Calculated properties

[rev-vdW-DF2] OH-terminated amorphous SiO2 (4.1 OH nm⁻²), band of the O-H stretch of hydrogen-bonded OH bonded to Si (the 2nd highest in wavenumber of 3 such; one mode per cell) at the reacting site before the step O-H* + O-Hf(C5H5)(NMe2)2* → (O)2Hf(C5H5)(NMe2)* + HNMe2 (earlier: HfCp(NMe2)3 binds at O-H and loses NMe2 as HNMe2), in-plane cell area of 1.5 nm² (remark: one small patch, and a learned potential made the glass): mean bond distance of the stretching bonds = 0.992 Å
[r²SCAN+rVV10] hydroxyl-terminated α-Al2O3(0001) (15.3 μ-OH/nm²), band of the symmetric C-H stretch of CH3 bonded to O (one mode per cell) at the reacting site after the step O-H* + Hf(MeCp)2Me(OMe) → O-Hf(MeCp)2(OMe)* + CH4, in-plane cell area of 1.4 nm² (remark: the product may have lower forms): mean bond distance of the stretching bonds = 1.103 Å, Cartesian interatomic force constant along the bond = 26.8 eV/Å²
[DFT-PBEsol] (0001) surface of β-Si3N4 bearing 6.0 NH2 and 6.0 NH per square nanometer, band of the Si-N stretch of NH2 bonded to Hf and Si (mixed with the motion of the slab's own bonds; 4 modes per cell) at the reacting site before the step N-HfCl3* + NH3 → N-HfCl2(NH2)* + HCl (earlier: HfCl4 binds at N-H and loses Cl as HCl), in-plane cell area of 1.5 nm²: mean bond distance of the stretching bonds = 1.762 Å
[DFT-PBEsol] hydroxylated monoclinic HfO2(-111), with 2.3 terminal OH and 2.3 bridging OH per nm², band of the Hf-O stretch of OH bonded to Hf (mixed with the torsion of OH bonded to Hf; 2 modes per cell) at the reacting site before the step O-H* + HfI4 → O-HfI3* + HI, 1.3 nm² cell: mean bond distance of the stretching bonds = 2.049 Å
[r²SCAN+rVV10] otherwise H-passivated Si(001)-(2×1) surface, band of the antisymmetric Ge-Si stretch of Si bonded to two Cl and two Ge (one mode per cell) at the reacting site after the step SiCl2(g) → SiCl2* (at the two atoms of one dimer (bare Ge and bare Ge)), in-plane cell area of 2.4 nm² (remark: the product may have lower forms): mean bond distance of the stretching bonds = 2.337 Å, Cartesian interatomic force constant along the bond = 9.2 eV/Å², participation of the named motion in the band = 75 %
[rev-vdW-DF2] (2×1)-reconstructed Ge(100) surface with each dimer capped by one OH and one H and all OH on the same side of the row, band of the Ge-O stretch of O bonded to Ge and Hf (mixed with the Hf-O stretch of O bonded to Ge and Hf; the higher in wavenumber of 2 such; one mode per cell) at the reacting site after the step O-H* + Hf(NMe2)4 → O-Hf(NMe2)3* + HNMe2, in-plane cell area of 1.3 nm² (remark: the product may have lower forms): mean bond distance of the stretching bonds = 1.786 Å
[rev-vdW-DF2] clean Si0.5Ge0.5(001)-2×1, band of the antisymmetric Si-H stretch of SiH3 bonded to Si (one mode per cell) at the reacting site after the step SiH4(g) → SiH3* + H* (at the two atoms of one dimer (bare Si and bare Si)), in-plane cell area of 2.5 nm² (remark: the product may have lower forms): mean bond distance of the stretching bonds = 1.497 Å